{"compound": "OH-terminated amorphous SiO₂ (4.1 OH nm⁻²)", "system": "reaction C6H15OSi* + H* → C6H16OSi at a full inhibitor layer of butyl(dimethylamino)dimethylsilane (bound by SiMe2(nBu)(NMe2) + H* → SiC6H15* + C2H7N; 2.1 per nm²), 1.45 nm² cell", "method": "r2SCAN+rVV10", "remark": "an unconfirmed saddle; one patch of a glass that a learned potential made; the saddle covers only part of the step; the slab has a lower form", "Bader charge of the reacting Si atom at the transition state [e]": 3.31, "Bader charge of the reacting H atom at the transition state [e]": 0.61}